DFT results

According to HSE06 on r2SCAN geometries, an In atom (neighbours O at 2.09, 2.16, 2.17, 2.17, 2.19 and 2.59 Å; nearest metal Ga at 3.00 Å; 4.67 Å from the defect) at an O vacancy (charge +1; the missing O was bonded to 1 In, 1 Ga and 1 Zn; nearest metals Ga at 1.8 Å, In at 2.3 Å, Zn at 2.6 Å, Ga at 3.4 Å and Zn at 3.5 Å) in amorphous multicomponent oxide with In, Ga and Zn cations in a mole ratio of 2:1:1 (remark: a learned potential made the glass; it may ionize in a larger cell; this form is never the stable one in HSE06) has a spin-up minus spin-down s-electron count in the atomic PAW sphere of 0.003 electrons, a p component of the local spin magnetization in the PAW sphere of 0.001 electrons and a d-orbital spin population in the atom's PAW sphere of 0.000 electrons.
According to HSE06 on r2SCAN geometries, an In atom (neighbours O at 2.05, 2.12, 2.16, 2.24, 2.25 and 2.33 Å; nearest metal Zn at 3.01 Å; 4.72 Å from the defect) at an O vacancy holding two H (charge +1; as H2; the missing O was bonded to 2 In and 2 Zn; nearest metals In at 2.1 Å, Zn at 2.3 Å, In at 2.6 Å, Zn at 3.0 Å and Ga at 3.4 Å) in amorphous multicomponent oxide with In, Ga and Zn cations in a mole ratio of 1:1:2 (remark: a learned potential made the glass; it may ionize in a larger cell; this form is never the stable one in HSE06) has a spin-up minus spin-down s-electron count in the atomic PAW sphere of 0.006 electrons, a p component of the local spin magnetization in the PAW sphere of 0.002 electrons and a d-orbital spin population in the atom's PAW sphere of 0.001 electrons.
According to HSE06 on r2SCAN geometries, a Ga atom (neighbours O at 1.83, 1.83, 1.85 and 1.88 Å; nearest metal Zn at 3.06 Å; 3.59 Å from the defect) at interstitial H (charge 0; as H on metal; nearest metals Zn at 1.7 Å, Zn at 1.8 Å, Ga at 3.1 Å, Zn at 3.4 Å and Ga at 3.6 Å) in amorphous InGaZnO4 of low density (5.53 g/cm³) (remark: a learned potential made the glass; the structure isn't a minimum in HSE06; this form is never the stable one in HSE06) has a spin-up minus spin-down s-electron count in the atomic PAW sphere of -0.003 electrons, a p component of the local spin magnetization in the PAW sphere of -0.003 electrons and a d-orbital spin population in the atom's PAW sphere of 0.002 electrons.
According to r²SCAN, an O atom (neighbours Ga at 1.89 Å (which has 4 O), Ga at 1.90 Å (5 O), In at 2.11 Å (5 O); 2.44 Å from the defect) at interstitial H (charge 0; as H on metal; nearest metals Ga at 2.1 Å, Ga at 2.5 Å, In at 2.5 Å, Ga at 2.6 Å and Ga at 3.1 Å) in non-crystalline In-Ga oxide of metal composition In:Ga = 1:2 (remark: a learned potential made the glass; this form is never the stable one in HSE06) has a spin-up minus spin-down s-electron count in the atomic PAW sphere of 0.003 electrons and a p component of the local spin magnetization in the PAW sphere of 0.060 electrons.
At the LAK on r2SCAN geometries level, an H atom (neighbours Ga at 1.69 Å (which has 4 O), Ga at 1.72 Å (3 O); nearest O at 2.54 and 2.59 Å) at an O vacancy holding one H (charge 0; as H on metal; the missing O was bonded to 3 Ga; nearest metals Ga at 1.6 Å, Ga at 2.0 Å, Ga at 2.1 Å, Ga at 3.3 Å and Ga at 3.4 Å) in am-Ga₂O₃ (remark: a learned potential made the glass; this form is never the stable one in HSE06) shows a spin-up minus spin-down s-electron count in the atomic PAW sphere of 0.024 electrons.
According to r²SCAN, a Zn atom (neighbours O at 1.99, 2.00, 2.01 and 2.04 Å; H at 1.70 Å; nearest metal Zn at 3.02 Å; 1.7 Å from the defect) at interstitial H (charge 0; as H on metal; nearest metals Zn at 1.7 Å, Zn at 1.7 Å, Zn at 3.3 Å, Ga at 3.4 Å and In at 3.5 Å) in amorphous In-Ga-Zn oxide (In:Ga:Zn = 1:1:4) (remark: a learned potential made the glass; the structure isn't a minimum in HSE06; this form is never the stable one in HSE06) has a spin-up minus spin-down s-electron count in the atomic PAW sphere of -0.011 electrons, a p component of the local spin magnetization in the PAW sphere of -0.004 electrons and a d-orbital spin population in the atom's PAW sphere of 0.087 electrons.
According to r²SCAN, an In atom (neighbours O at 2.11, 2.12, 2.15, 2.20 and 2.58 Å; nearest metal Ga at 2.93 Å; 2.09 Å from the defect) at an O vacancy holding one H (charge 0; as H on metal; the missing O was bonded to 1 In and 2 Ga; nearest metals Ga at 1.9 Å, In at 2.1 Å, Ga at 2.1 Å, Ga at 3.1 Å and Ga at 3.6 Å) in non-crystalline In-Ga oxide of metal composition In:Ga = 1:5 (remark: a learned potential made the glass; this form is never the stable one in HSE06) has a spin-up minus spin-down s-electron count in the atomic PAW sphere of 0.053 electrons, a p component of the local spin magnetization in the PAW sphere of 0.040 electrons and a d-orbital spin population in the atom's PAW sphere of 0.010 electrons.
According to r²SCAN, a Ga atom (neighbours O at 1.78, 1.80 and 1.86 Å; nearest metal Ga at 2.97 Å; 1.76 Å from the defect) at an O vacancy (charge +1; the missing O was bonded to 1 In and 3 Ga; nearest metals Ga at 1.6 Å, Ga at 1.8 Å, Ga at 2.3 Å, In at 2.4 Å and Ga at 3.2 Å) in amorphous multicomponent oxide with In, Ga and Zn cations in a mole ratio of 1:3:2 (remark: a learned potential made the glass; this form is never the stable one in HSE06) has a spin-up minus spin-down s-electron count in the atomic PAW sphere of 0.032 electrons, a p component of the local spin magnetization in the PAW sphere of 0.065 electrons and a d-orbital spin population in the atom's PAW sphere of 0.018 electrons.
According to HSE06 on r2SCAN geometries, an O atom (neighbours Zn at 1.94 Å (which has 4 O), Zn at 1.97 Å (4 O), In at 2.04 Å (4 O); 2.31 Å from the defect) at interstitial H (charge 0; as H on metal; nearest metals Zn at 1.7 Å, In at 2.3 Å, Zn at 2.5 Å, Ga at 2.6 Å and Ga at 3.2 Å) in amorphous multicomponent oxide with In, Ga and Zn cations in a mole ratio of 1:3:6 (remark: a learned potential made the glass; the structure isn't a minimum in HSE06; this form is never the stable one in HSE06) has a spin-up minus spin-down s-electron count in the atomic PAW sphere of 0.007 electrons and a p component of the local spin magnetization in the PAW sphere of 0.227 electrons.
At the HSE06 on r2SCAN geometries level, an O atom (neighbours Zn at 1.98 Å (which has 4 O), Zn at 2.02 Å (4 O), Zn at 2.13 Å (4 O), In at 2.15 Å (6 O); 2.47 Å from the defect) at interstitial H (charge 0; as H on metal; nearest metals Zn at 1.7 Å, In at 2.1 Å, Zn at 2.4 Å, Zn at 2.9 Å and In at 3.0 Å) in non-crystalline In-Zn oxide of metal composition In:Zn = 1:1 (remark: a learned potential made the glass; the structure isn't a minimum in HSE06; this form is never the stable one in HSE06) shows a spin-up minus spin-down s-electron count in the atomic PAW sphere of 0.004 electrons and a p component of the local spin magnetization in the PAW sphere of 0.103 electrons.
At the HSE06 on r2SCAN geometries level, a Ga atom (neighbours O at 1.83, 1.83, 1.89 and 1.92 Å; nearest metal Zn at 2.85 Å; 4.58 Å from the defect) at an O vacancy holding one H (charge 0; as H on metal; the missing O was bonded to 3 Ga; nearest metals Ga at 1.3 Å, Ga at 1.7 Å, Ga at 2.8 Å, Ga at 3.3 Å and Ga at 3.5 Å) in non-crystalline Ga-Zn oxide of metal composition Ga:Zn = 5:1 (remark: a learned potential made the glass; this form is never the stable one in HSE06) shows a spin-up minus spin-down s-electron count in the atomic PAW sphere of 0.004 electrons, a p component of the local spin magnetization in the PAW sphere of 0.005 electrons and a d-orbital spin population in the atom's PAW sphere of 0.001 electrons.
According to HSE06 on r2SCAN geometries, a Ga atom (neighbours O at 1.81, 1.84, 1.85 and 1.87 Å; nearest metal Zn at 3.07 Å; 2.66 Å from the defect) at interstitial H (charge 0; as H on metal; nearest metals Ga at 1.7 Å, Ga at 2.7 Å, In at 2.9 Å, Ga at 3.0 Å and Ga at 3.1 Å) in amorphous In-Ga-Zn oxide (In:Ga:Zn = 1:2:1) (remark: a learned potential made the glass; this form is never the stable one in HSE06) has a spin-up minus spin-down s-electron count in the atomic PAW sphere of -0.002 electrons, a p component of the local spin magnetization in the PAW sphere of -0.003 electrons and a d-orbital spin population in the atom's PAW sphere of 0.000 electrons.
According to r²SCAN, a Zn atom (neighbours O at 1.90, 1.92 and 1.95 Å; H at 1.78 Å; nearest metal Zn at 2.76 Å; 1.78 Å from the defect) at interstitial H (charge 0; as H on metal; nearest metals Zn at 1.7 Å, Zn at 1.8 Å, In at 2.8 Å, Zn at 2.9 Å and Zn at 3.3 Å) in non-crystalline In-Zn oxide of metal composition In:Zn = 1:2 (remark: a learned potential made the glass; the structure isn't a minimum in HSE06; this form is never the stable one in HSE06) has a spin-up minus spin-down s-electron count in the atomic PAW sphere of -0.006 electrons, a p component of the local spin magnetization in the PAW sphere of 0.009 electrons and a d-orbital spin population in the atom's PAW sphere of 0.046 electrons.
According to r²SCAN, a Zn atom (neighbours O at 1.85, 1.86 and 1.92 Å; nearest metal Zn at 3.07 Å; 2.48 Å from the defect) at an O vacancy (charge +1; the missing O was bonded to 1 In and 3 Zn; nearest metals Zn at 1.9 Å, Zn at 2.4 Å, In at 2.4 Å, Zn at 2.5 Å and In at 3.3 Å) in non-crystalline In-Zn oxide of metal composition In:Zn = 2:1 (remark: a learned potential made the glass; this form is never the stable one in HSE06) has a spin-up minus spin-down s-electron count in the atomic PAW sphere of 0.006 electrons, a p component of the local spin magnetization in the PAW sphere of 0.015 electrons and a d-orbital spin population in the atom's PAW sphere of 0.011 electrons.
According to HSE06 on r2SCAN geometries, a Zn atom (neighbours O at 1.93, 2.10 and 2.11 Å; H at 1.58 Å; nearest metal Ga at 2.84 Å; 1.58 Å from the defect) at an O vacancy holding one H (charge 0; as H on metal; the missing O was bonded to 1 Ga and 2 Zn; nearest metals Zn at 1.5 Å, Zn at 2.1 Å, Ga at 2.7 Å, Ga at 3.0 Å and Ga at 3.4 Å) in non-crystalline Ga-Zn oxide of metal composition Ga:Zn = 1:1 (remark: a learned potential made the glass; this form is never the stable one in HSE06) has a spin-up minus spin-down s-electron count in the atomic PAW sphere of 0.001 electrons, a p component of the local spin magnetization in the PAW sphere of 0.001 electrons and a d-orbital spin population in the atom's PAW sphere of 0.000 electrons.
At the LAK on r2SCAN geometries level, an In atom (neighbours O at 2.05, 2.10, 2.13, 2.18 and 2.18 Å; nearest metal Zn at 3.05 Å; 4.47 Å from the defect) at an O vacancy (charge +1; the missing O was bonded to 1 In and 2 Ga; nearest metals In at 1.4 Å, Ga at 1.8 Å, Ga at 3.2 Å, Ga at 3.3 Å and Ga at 3.4 Å) in amorphous multicomponent oxide with In, Ga and Zn cations in a mole ratio of 1:4:1 (remark: a learned potential made the glass; this form is never the stable one in HSE06) shows a spin-up minus spin-down s-electron count in the atomic PAW sphere of 0.001 electrons, a p component of the local spin magnetization in the PAW sphere of 0.002 electrons and a d-orbital spin population in the atom's PAW sphere of 0.001 electrons.
According to HSE06 on r2SCAN geometries, an O atom (neighbours Ga at 1.88 Å (which has 5 O), Zn at 1.98 Å (4 O), In at 2.22 Å (4 O), In at 2.49 Å (6 O); 3.49 Å from the defect) at an O vacancy (charge +1; the missing O was bonded to 4 In; nearest metals In at 2.2 Å, In at 2.2 Å, In at 2.3 Å, In at 2.3 Å and Ga at 3.8 Å) in amorphous multicomponent oxide with In, Ga and Zn cations in a mole ratio of 3:1:1 (remark: a learned potential made the glass; it may ionize in a larger cell; this form is never the stable one in HSE06) has a spin-up minus spin-down s-electron count in the atomic PAW sphere of 0.004 electrons and a p component of the local spin magnetization in the PAW sphere of 0.038 electrons.
According to r²SCAN, an In atom (neighbours O at 2.04, 2.08, 2.12, 2.20 and 2.24 Å; nearest metal In at 3.02 Å; 3.03 Å from the defect) at interstitial H (charge 0; as H on metal; nearest metals Zn at 1.7 Å, Zn at 1.7 Å, In at 3.0 Å, Ga at 3.3 Å and Zn at 3.7 Å) in amorphous multicomponent oxide with In, Ga and Zn cations in a mole ratio of 5:1:6 (remark: a learned potential made the glass; the structure isn't a minimum in HSE06; this form is never the stable one in HSE06) has a spin-up minus spin-down s-electron count in the atomic PAW sphere of -0.001 electrons, a p component of the local spin magnetization in the PAW sphere of -0.001 electrons and a d-orbital spin population in the atom's PAW sphere of 0.000 electrons.
At the LAK on r2SCAN geometries level, a Zn atom (neighbours O at 1.97, 1.98, 1.98 and 2.00 Å; nearest metal Zn at 2.79 Å; 3.03 Å from the defect) at interstitial H (charge 0; as H on metal; nearest metals Zn at 1.7 Å, Zn at 1.7 Å, Ga at 2.9 Å, Zn at 3.0 Å and Zn at 3.1 Å) in non-crystalline Ga-Zn oxide of metal composition Ga:Zn = 1:5 (remark: a learned potential made the glass; the structure isn't a minimum in HSE06; this form is never the stable one in HSE06) shows a spin-up minus spin-down s-electron count in the atomic PAW sphere of -0.002 electrons, a p component of the local spin magnetization in the PAW sphere of -0.001 electrons and a d-orbital spin population in the atom's PAW sphere of 0.007 electrons.
According to HSE06 on r2SCAN geometries, an O atom (neighbours Zn at 1.91 Å (which has 4 O), Zn at 1.98 Å (4 O), Zn at 1.99 Å (5 O), Zn at 2.05 Å (5 O); 3.42 Å from the defect) at an O vacancy (charge +1; the missing O was bonded to 1 In and 3 Zn; nearest metals Zn at 1.9 Å, Zn at 1.9 Å, Zn at 2.5 Å, In at 2.6 Å and In at 3.3 Å) in non-crystalline In-Zn oxide of metal composition In:Zn = 1:3 (remark: a learned potential made the glass; it may ionize in a larger cell; this form is never the stable one in HSE06) has a spin-up minus spin-down s-electron count in the atomic PAW sphere of 0.004 electrons and a p component of the local spin magnetization in the PAW sphere of 0.028 electrons.
According to HSE06 on r2SCAN geometries, a Ga atom (neighbours O at 1.81, 1.82 and 2.00 Å; nearest metal Ga at 2.65 Å; 2.53 Å from the defect) with the most spin in its sphere at an O vacancy holding one H (charge 0; as H on metal; the missing O was bonded to 2 Ga and 2 Zn; nearest metals Zn at 1.7 Å, Ga at 2.1 Å, Zn at 2.4 Å, Ga at 2.5 Å and Ga at 3.5 Å) in amorphous Ga-Zn oxide (Ga:Zn = 2:1) (remark: a learned potential made the glass; this form is never the stable one in HSE06) has a spin-up minus spin-down s-electron count in the atomic PAW sphere of 0.085 electrons, a p component of the local spin magnetization in the PAW sphere of 0.086 electrons and a d-orbital spin population in the atom's PAW sphere of 0.019 electrons.